formula, symmetry, case, method, remark, result, observed
NiAs-type AlP, P63/mmc, "Mn substituting for Al, 1 in 18", r²SCAN, -, density of states within about 0.4 eV of the Fermi level 0.141 states/eV per atom; spin polarisation near the Fermi level 40.91 %; net spin moment of the cell 3.529 μB; largest spin moment on one atom 3.586 μB, -
Y4N2Te3, C2/m, "(010) surface, 4.0 Å film", AM05, -, ionization potential 5.32 eV, -
FeCo3Ni3, R3m, "(11-20) surface, 4.9 Å film", r²SCAN, -, density of states within about 0.2 eV of the Fermi level 0.854 states/eV per atom; spin polarisation near the Fermi level -62.52 %; largest spin moment on one atom 3.264 μB, -
TiSi2NbC4, No. 156, "neutral Ti vacancy (VTi), 32-atom cell, from the pure elements", GGA-PBEsol, -, formation energy 6.40 eV, -
YCu2Ga2, P4/nmm, "(100) surface, 8.1 Å film", r2SCAN+SOC, -, work function 4.15 eV, -
Mg6S4TeSe, No. 1, -, HSEsol, -, hole mass (harmonic mean over directions) 0.669 m_e, -
Zr3Au2Al, No. 227, "Li-for-Au substitution (LiAu), 1 in 8", vdW-DF2, doubtful: it includes the strain energy of another functional's geometry, substitution energy 0.53 eV, -
Mg2B, No. 12, -, GGA-PBEsol, -, density of states within about 0.4 eV of the Fermi level 0.311 states/eV per atom, -
AgNCO, P21/m, "Co substituting for Ag, 1 in 8", rVV10, -, net spin moment of the cell 2 μB; largest spin moment on one atom 1.758 μB, -
ScHf2Ga9, No. 123, -, rev-vdW-DF2, -, density of states within about 0.4 eV of the Fermi level 0.342 states/eV per atom, -
TaNbCu3Al3, P4mm, "Au substituting for Cu (next to 2 Al, 6 Cu, 2 Nb and 2 Ta), 1 in 12", r²SCAN, -, substitution energy -0.16 eV, -
Mg4Au2In, No. 166, -, GGA-PBEsol, -, bulk modulus 63 GPa, -
Ga4AlAs5, No. 8, -, PBEsol+D3(BJ), -, calculated smallest direct gap 0.692 eV, "Al0.2Ga0.8As (alloy, F-43m): band gap 1.76 eV (film, low temperature, -400 mV bias, photocurrent onset)"
BiIn3Sb2Te9, No. 1, "neutral Bi antisite on the In site (BiIn) (site 1 of 3), 30-atom cell", HSE06+D3(BJ), -, calculated widest gap near the Fermi level 0.410 eV; calculated gap between filled and empty levels 0.410 eV, -
orthorhombic lanthanum yttrium oxide(0 0 1), No. 62, 5.8 Å film, HSE06, -, ionization potential 6.07 eV, -
YNbSn, P4/nmm, "(100) surface, 8.3 Å film", r²SCAN, doubtful, density of states within about 0.2 eV of the Fermi level 0.680 states/eV per atom, -
Rh2CoSb, I4/mmm, "(100) surface, 5.9 Å film", GGA-PBEsol, -, work function 4.60 eV, -
Ag4Al7, No. 1, "neutral Ag vacancy (VAg) (site 4 of 4), 33-atom cell, Al-rich", HSE06, doubtful: it includes the strain energy of another functional's geometry, formation energy 0.56 eV, -
In3Ga2AlP6, No. 6, "neutral P vacancy (VP) (site 1 of 6), 24-atom cell, from the pure elements", PET-OMat-S (machine-learned potential), -, formation energy 2.33 eV, -
AgIn8(1 0 1), No. 139, 8.2 Å film, r²SCAN, doubtful, density of states within about 0.2 eV of the Fermi level 0.297 states/eV per atom, -
Cd4O2SeS, No. 82, -, MACE-MPA-0 (machine-learned potential), -, volume 21.6 Å³/atom, -
CuGa2Te4(1 0 1), No. 121, 5.2 Å film, r²SCAN, -, mean distance to the nearest neighbour 2.529 Å; distance between the film's outermost nuclei 4.187 Å; shortest distance between two atoms 2.494 Å, -
Ti4WAl2C3, No. 160, "neutral Al vacancy (VAl) (next to 6 Al and 6 Ti), 40-atom cell, from the pure elements", GGA-PBEsol, -, formation energy 3.16 eV, -
Ba4Mg2RhCu, No. 187, "neutral Rh antisite on the Mg site (RhMg) (next to 3 Cu), 32-atom cell, from the pure elements", r2SCAN+D3(BJ)+SOC, doubtful: it includes the strain energy of another functional's geometry, formation energy -0.72 eV, -
Cs4CuNi3As4, No. 1, -, r2SCAN+rVV10, doubtful: it includes the strain energy of another functional's geometry, formation energy -0.42 eV/atom, -
Pb4Sn3S2Te5, No. 1, "Al-for-Sn substitution (AlSn) (next to 3 S and 3 Te), 1 in 6", GGA-PBEsol, -, substitution energy 0.01 eV, -
1T-silicon ditelluride, -, "Se-for-Si substitution (SeSi), 5.56% Se", HSE06+D3(BJ), "doubtful: the k-mesh, or the interpolation on it, may be too coarse", density of states within about 0.4 eV of the Fermi level 0.293 states/eV per atom, -
ScPd14Zn, No. 123, "neutral Zn antisite on the Pd site (ZnPd) (site 3 of 5), 32-atom cell", GGA-PBEsol, -, density of states within about 0.4 eV of the Fermi level 1.044 states/eV per atom, -
Pt3Ag5, No. 166, "Cu-for-Ag substitution (CuAg) (site 1 of 3), 1 in 20", PET-OMat-S (machine-learned potential), -, substitution energy -0.02 eV, -
Sc3Pd2PtSn3, No. 174, -, PET-OMAD-S (machine-learned potential), -, bulk modulus 115 GPa, -
AlPSiS, -, "neutral Si antisite on the Al site (SiAl) in a sheet, 48-atom cell, from the pure elements", r²SCAN, -, formation energy 2.97 eV, -
gamma-palladium(II) chloride, -, "atomically thin sheet, 1 layer", PBEsol+DMFT, -, calculated band gap 1.06 eV, -